{"formula": "triclinic C₁₃H₁₇BrCl₂N₂OPtS", "sg": "P1̄", "xc": "r2SCAN+rVV10", "⟨q_Bader⟩(N) [e]": -1.32, "⟨q_Bader⟩(H) [e]": 0.09, "⟨q_Bader⟩(Pt) [e]": 0.46, "⟨q_Bader⟩(C) [e]": 0.14, "⟨q_Bader⟩(O) [e]": -1.35, "⟨q_Bader⟩(S) [e]": 1.41}
{"formula": "CoRh2Pt6", "sg": "C2/m", "xc": "r2SCAN", "⟨q_Bader⟩(Co) [e]": 0.66, "⟨q_Bader⟩(Rh) [e]": 0.13, "⟨q_Bader⟩(Pt) [e]": -0.15}
{"formula": "trigonal Nb₃SBr₆Cl", "sg": "P3m1", "xc": "r2SCAN+rVV10", "⟨q_Bader⟩(Nb) [e]": 1.56, "⟨q_Bader⟩(S) [e]": -0.87, "⟨q_Bader⟩(Br) [e]": -0.52, "⟨q_Bader⟩(Cl) [e]": -0.68}
{"formula": "monoclinic C₄H₂₀MnN₄Te₂", "sg": "C2/c", "xc": "r2SCAN+rVV10", "⟨q_Bader⟩(N) [e]": -1.17, "⟨q_Bader⟩(H) [e]": 0.17, "⟨q_Bader⟩(Mn) [e]": 1.33, "⟨q_Bader⟩(C) [e]": 0.31, "⟨q_Bader⟩(Te) [e]": -0.60}
{"formula": "tetragonal Ti₅Fe₃", "sg": "P4/mmm", "xc": "r2SCAN", "⟨q_Bader⟩(Ti) [e]": 0.89, "⟨q_Bader⟩(Fe) [e]": -1.45}
{"formula": "triclinic Mn₃OF₅", "sg": "P1̄", "xc": "r2SCAN+U", "⟨q_Bader⟩(Mn) [e]": 1.75, "⟨q_Bader⟩(O) [e]": -1.20, "⟨q_Bader⟩(F) [e]": -0.81}
{"formula": "ZnGa3", "sg": "P4/mmm", "xc": "r2SCAN", "⟨q_Bader⟩(Zn) [e]": 0.06, "⟨q_Bader⟩(Ga) [e]": -0.02}
{"formula": "triclinic C₉H₁₃EuN₄O₉", "sg": "P1̄", "xc": "r2SCAN+rVV10", "⟨q_Bader⟩(Eu) [e]": 2.25, "⟨q_Bader⟩(C) [e]": 0.49, "⟨q_Bader⟩(O) [e]": -1.27, "⟨q_Bader⟩(N) [e]": -0.46, "⟨q_Bader⟩(H) [e]": 0.51}
{"formula": "La3Ti2TaO11", "sg": "Pmc21", "xc": "r2SCAN", "⟨q_Bader⟩(La) [e]": 2.21, "⟨q_Bader⟩(Ti) [e]": 2.30, "⟨q_Bader⟩(Ta) [e]": 3.02, "⟨q_Bader⟩(O) [e]": -1.30}
{"formula": "Ba2PdScO6", "sg": "Fm-3m", "xc": "r2SCAN", "⟨q_Bader⟩(Ba) [e]": 1.59, "⟨q_Bader⟩(Pd) [e]": 1.63, "⟨q_Bader⟩(Sc) [e]": 2.07, "⟨q_Bader⟩(O) [e]": -1.14}
{"formula": "tetragonal Sr₂BiAs₂", "sg": "P4/mbm", "xc": "r2SCAN+rVV10", "⟨q_Bader⟩(Sr) [e]": 1.39, "⟨q_Bader⟩(Bi) [e]": 0.01, "⟨q_Bader⟩(As) [e]": -1.40}
{"formula": "Mg3Ni2Ga", "sg": "Fd-3m", "xc": "r2SCAN", "⟨q_Bader⟩(Mg) [e]": 1.43, "⟨q_Bader⟩(Ni) [e]": -1.94, "⟨q_Bader⟩(Ga) [e]": -0.43}
{"formula": "orthorhombic RbNbSe₃", "sg": "Cmc2₁", "xc": "r2SCAN+rVV10", "⟨q_Bader⟩(Rb) [e]": 0.83, "⟨q_Bader⟩(Nb) [e]": 1.70, "⟨q_Bader⟩(Se) [e]": -0.84}
{"formula": "C10H9BrClNO2", "sg": "P21", "xc": "r2SCAN+rVV10", "⟨q_Bader⟩(C) [e]": 0.29, "⟨q_Bader⟩(H) [e]": 0.13, "⟨q_Bader⟩(O) [e]": -1.20, "⟨q_Bader⟩(N) [e]": -1.31, "⟨q_Bader⟩(Br) [e]": -0.08, "⟨q_Bader⟩(Cl) [e]": -0.30}
{"formula": "monoclinic Ca₂Ag₃Ga", "sg": "Cm", "xc": "r2SCAN", "⟨q_Bader⟩(Ca) [e]": 1.39, "⟨q_Bader⟩(Ag) [e]": -0.78, "⟨q_Bader⟩(Ga) [e]": -0.45}
{"formula": "orthorhombic La₂In₅Ga", "sg": "Amm2", "xc": "r2SCAN", "⟨q_Bader⟩(La) [e]": 1.35, "⟨q_Bader⟩(In) [e]": -0.43, "⟨q_Bader⟩(Ga) [e]": -0.55}
{"formula": "Mg6PdAu5", "sg": "Immm", "xc": "r2SCAN", "⟨q_Bader⟩(Mg) [e]": 1.61, "⟨q_Bader⟩(Pd) [e]": -1.43, "⟨q_Bader⟩(Au) [e]": -1.65}
{"formula": "cubic Cs₂KUCl₆", "sg": "Fm3̄m", "xc": "r2SCAN+U", "⟨q_Bader⟩(Cs) [e]": 0.91, "⟨q_Bader⟩(K) [e]": 0.85, "⟨q_Bader⟩(U) [e]": 2.11, "⟨q_Bader⟩(Cl) [e]": -0.80}
{"formula": "monoclinic Rb₂Pb₃Cl₈", "sg": "C2/m", "xc": "r2SCAN+rVV10", "⟨q_Bader⟩(Rb) [e]": 0.88, "⟨q_Bader⟩(Pb) [e]": 1.33, "⟨q_Bader⟩(Cl) [e]": -0.72}
{"formula": "cubic Y₃Os₄Ge₁₃", "sg": "Pm3̄n", "xc": "r2SCAN", "⟨q_Bader⟩(Y) [e]": 1.77, "⟨q_Bader⟩(Os) [e]": -1.04, "⟨q_Bader⟩(Ge) [e]": -0.09}
{"formula": "monoclinic HfPoSe₄", "sg": "P2/m", "xc": "r2SCAN+rVV10", "⟨q_Bader⟩(Hf) [e]": 2.10, "⟨q_Bader⟩(Po) [e]": 1.18, "⟨q_Bader⟩(Se) [e]": -0.82}
{"formula": "tetragonal Ta₃Ir₄Zn", "sg": "P4/mmm", "xc": "r2SCAN", "⟨q_Bader⟩(Ta) [e]": 1.40, "⟨q_Bader⟩(Ir) [e]": -1.18, "⟨q_Bader⟩(Zn) [e]": 0.53}
{"formula": "cubic Ba₆UO₈", "sg": "Fm3̄m", "xc": "r2SCAN+U", "⟨q_Bader⟩(Ba) [e]": 1.47, "⟨q_Bader⟩(U) [e]": 2.66, "⟨q_Bader⟩(O) [e]": -1.43}
{"formula": "Ni2ZnGa2", "sg": "P4/mbm", "xc": "r2SCAN", "⟨q_Bader⟩(Ni) [e]": -0.43, "⟨q_Bader⟩(Zn) [e]": 0.26, "⟨q_Bader⟩(Ga) [e]": 0.30}